Calculated properties

bare amorphous InGaZnO4, surface O atom (bonded to Ga, and to C of the adsorbate; 0.4 Å above the adsorbate-free surface's top heavy atom) beside intact adsorbed CO2, coverage 0.86 per nm² | r2SCAN ΔSCF on r2SCAN+rVV10 geometries (remark: its lab check passed, but had no case like this; one small patch, and a learned potential made the glass; a bond of the surface opens) | core-level O 1s binding energy (from the vacuum level of the adsorbate-free surface, calibrated to one measured line): 538.00 eV | core-level O 1s binding-energy shift (relative to the substrate's own line): 1.97 eV | initial-state part of the O 1s shift (relative to the substrate's own line): 0.64 eV | final-state (screening) part of the O 1s shift (relative to the substrate's own line): 1.33 eV